compound; space group; method; result
LaTiAs; P4/nmm; DFT (r2SCAN); "permittivity at 633 nm (ε1) 2.7; permittivity at 633 nm (ε2) 13"
triclinic Ca₂AlTiSi₂O₉F; #1; DFT (r2SCAN); "electrons per atom (filled shells, O 2p) 5.1; band centre from the valence band top (filled shells, O 2p) -2.19 eV; electrons per atom (filled shells, F 2p) 5.7; band centre from the valence band top (filled shells, F 2p) -4.37 eV"
orthorhombic K₂LiLuSb₂; #72; DFT (r2SCAN); r2SCAN gap without the coupling 1.39 eV
rhombohedral CsInAl₂Br₈; #148; r2SCAN+rVV10; "mean Bader basin volume (Cs) 39.2 Å³; mean Bader basin volume (In) 32.5 Å³; mean Bader basin volume (Al) 5.3 Å³; mean Bader basin volume (Br) 41.8 Å³"
orthorhombic PdAuAl; #63; DFT (r2SCAN); "absorption of a small sphere in water (400 to 700 nm) 30 μm²/μm³; absorption of a small sphere in water (700 to 1350 nm) 2.6 μm²/μm³"
orthorhombic Li₂SiOS₂; #36; DFT (r2SCAN); mean electron mass 0.90 m_e
trigonal TlAgTeF₆; #143; r2SCAN+SOC; "valence spin splitting 150 meV; conduction spin splitting 26 meV"
orthorhombic Sr₂AuGa₅; #63; DFT (r2SCAN); "states at the Fermi level per eV per atom of its element (Sr 4d) 0.38; states at the Fermi level per eV per atom of its element (Au 5d) 0.065; states at the Fermi level per eV per atom of its element (Ga 4s) 0.052; states at the Fermi level per eV per atom of its element (Ga 4p) 0.28"